With PBEsol on rescaled r²SCAN geometries, we obtain for a freestanding [110]-oriented nanowire, 0.95 nm in diameter, of CuAl2 (copper dialuminide) [I4/mcm, #140] (42 atoms per repeat, as Al28Cu14) a Fermi-level DOS per atom of 0.351 states/(eV atom). With r²SCAN on PBEsol geometries, we obtain for amorphous Mo30Si45N25 (melt-quenched) (remark: a learned potential made the glass) a DOS(EF) of 0.32 states/(eV atom). Calculations on a free-standing 0.61 nm thick (111) film of CoSi2 [Fm-3m] (6 atomic layers, both faces Si-terminated and cut 0.77 Å above the next Co layer, with 8.2 N atoms/nm² adsorbed in an ordered layer on the top face) with RPBE on rescaled r²SCAN geometries yield a DOS(EF) normalised by the number of atoms in the conductor of 0.527 states/(eV atom). With RPBE on rescaled r²SCAN geometries, we obtain for a free-standing 1.09 nm thick (010) film of TiSi [Pnma] (6 atomic layers) a Fermi-level DOS per atom of 0.626 states/(eV atom). Calculations on vacancies created by randomly removing N atoms in TaN (tantalum(III) nitride) [Fm-3m, #225] (12.0 per 100 lattice sites, or 24% of the N sites) with GGA-PBEsol (remark: the perfect host distorts too) yield a Fermi-level DOS per atom of 0.37 states/(eV atom). With GGA-PBEsol, we obtain for randomly distributed Cl_N substitutional defects in Mo2N (dimolybdenum nitride) [I41/amd, #141] (12.0 per 100 lattice sites, or 36% of the N sites) (remark: the perfect host distorts too; even the perfect host changes shape in PBEsol, so it may not keep this structure; the lattice partly rebuilt itself on relaxing; a cell changed shape, which a film might not allow; not fully relaxed) a Fermi-level DOS per atom of 0.61 states/(eV atom). Calculations on a substrate-free layer, 0.67 nm thick, parallel to the (111) plane of Ir (iridium) [Fm-3m, #225] (3 atomic layers, with 7.8 N atoms/nm² adsorbed in an ordered layer on the top face) with r2SCAN meta-GGA (remark: the adsorbed layer is unstable against desorbing as molecules) yield a DOS(EF) normalised by the number of atoms in the conductor of 0.931 states/(eV atom). With RPBE on rescaled PBEsol geometries, we obtain for a substrate-free layer, 2.99 nm thick, parallel to the (110) plane of CoAl (cobalt monoaluminide) [Pm-3m, #221] (15 atomic layers) a Fermi-level DOS per atom of 0.402 states/(eV atom). Calculations on a substrate-free layer, 0.94 nm thick, parallel to the (10-10) plane of Ru (elemental ruthenium) [P63/mmc, #194] (8 atomic layers, both faces Ru-terminated and cut 0.78 Å above the next layer) with PBEsol + non-self-consistent spin-orbit coupling on rescaled r²SCAN geometries (remark: functionals differ widely on its moments) yield a Fermi-level DOS per atom of 1.24 states/(eV atom). With RPBE on rescaled r²SCAN geometries, we obtain for a substrate-free layer, 0.47 nm thick, parallel to the (110) plane of Ta (elemental tantalum) [Im-3m, #229] (2 atomic layers) a Fermi-level DOS per atom of 1.78 states/(eV atom). With r2SCAN meta-GGA, we obtain for a substrate-free layer, 2.92 nm thick, parallel to the (110) plane of W (wolfram) [Im-3m, #229] (13 atomic layers) a Fermi-level DOS per atom of 0.478 states/(eV atom). With r²SCAN on PBEsol geometries, we obtain for randomly located hydrogen interstitial defects (H_i) in RhAl (rhodium aluminide) [Pm-3m, #221] (6.1 per 100 lattice sites) a Fermi-level DOS per atom of 0.34 states/(eV atom).